Simulation summary

RPBE on r²SCAN geometries predicts that Zn on Ta's site in TiTaN2 [I41/amd] (an ordered alloy) (remark: not checked against measurements) has a solution energy (against bulk Zn and bulk Ta) of 2.02 eV.
PBEsol on r²SCAN geometries predicts that Cd at a substitutional site in W [#223] (the lowest of the inequivalent sites) (remark: not checked against measurements) has a solution energy (against bulk Cd) of 2.18 eV.
RPBE on r²SCAN geometries predicts that La on Ni's site in Ni2Si [Pnma] (the lowest of the inequivalent sites, rich limits set by the pure elements or spontaneous vacancies, ignoring other compounds) (remark: not checked against measurements) has a solution energy (Ni-rich, La from bulk La) of 3.77 eV and a solution energy (Si-rich, La from bulk La) of 3.00 eV.
RPBE on r²SCAN geometries predicts that Sc on Si's site in NbSi2 [P6222] (remark: not checked against measurements) has a solution energy (against bulk Sc and bulk Si) of 1.32 eV.
PBEsol on r²SCAN geometries gives substitutional Cd on the N site in TaN [#187] (remark: not checked against measurements; a structure wasn't relaxed in its final electronic state; may not be converged with the cell's size) a solution energy (against bulk Cd and N2) of 13.56 eV.
optB86b-vdW on r²SCAN geometries gives substitutional Rh on the B site in TiB2 [#191] (rich limits set by the pure elements or spontaneous vacancies, ignoring other compounds) (remark: not checked against measurements; may not be converged with the cell's size) a solution energy (Ti-rich, Rh from bulk Rh) of 4.20 eV and a solution energy (B-rich, Rh from bulk Rh) of 5.84 eV.
RPBE on r²SCAN geometries gives substitutional Sc on the W site in W2C [#162] (remark: not checked against measurements) a solution energy (against bulk Sc and bulk W) of -1.40 eV.
RPBE on r²SCAN geometries predicts that interstitial Ni in HfC [Fm-3m] (remark: not checked against measurements) has a solution energy (against bulk Ni) of 4.90 eV.
optB86b-vdW on r²SCAN geometries gives a Sb interstitial in Ta2C [#164] (remark: not checked against measurements; it pushes an atom of C off its site) a solution energy (against bulk Sb) of 8.10 eV.
r2SCAN gives substitutional Hf on the Mo site in Mo3Si [#223] (remark: not checked against measurements) a solution energy (against bulk Hf and bulk Mo) of -0.13 eV.
optB86b-vdW on r²SCAN geometries predicts that substitutional Bi on the W site in WN [#221] (remark: not checked against measurements) has a solution energy (against bulk Bi and bulk W) of 6.28 eV.
r²SCAN+rVV10 on r²SCAN geometries gives an extra Ag atom in amorphous SiO2 with one OH group to six Si (charge +2, Fermi level at mid-gap, mean over cells' lowest sites) (remark: not checked against measurements; the glass is a bond-switching model; an electronic state is unsure) a solution energy (against bulk Ag) of 5.14 eV and a solution energy (against a free Ag atom) of 1.97 eV.
r2SCAN gives niobium interstitial in amorphous Mo2C (relaxed from the largest voids, mean over sites) (remark: not checked against measurements; a learned potential made the glass) a solution energy (against bulk Nb) of 0.50 eV.
r2SCAN predicts that substitutional Cd on the Si site in Ti3SiC2 [#194] (remark: not checked against measurements) has a solution energy (against bulk Cd and bulk Si) of 1.35 eV.
r²SCAN+rVV10 on r²SCAN geometries gives an extra Ag atom in organosilicate glass (SiCOH) with CH2 as a quarter of its bridges (charge 0, mean over cells' lowest sites) (remark: not checked against measurements; the glass is a bond-switching model) a solution energy (against bulk Ag) of 2.59 eV and a solution energy (against a free Ag atom) of -0.58 eV.
PBEsol on r²SCAN geometries predicts that substitutional Ca on the Si site in CoSi2 [#225] (remark: not checked against measurements) has a solution energy (against bulk Ca and bulk Si) of 3.02 eV.